DFT results

AlFe2BiO6 in R3 by revTPSS => net magnetization 0.00 μ_B/atom
rutile NiF2 by r²SCANh => net magnetization 0.00 μ_B/atom
ReK2Cl3Br3 in R3m, applied [0001]–[1-100] shear of +4.5% by DFT (PBE) => net magnetization 0.33 μ_B/atom
Pt2Co3Re3 in P-6m2 by revPBE => net magnetization 0.38 μ_B/atom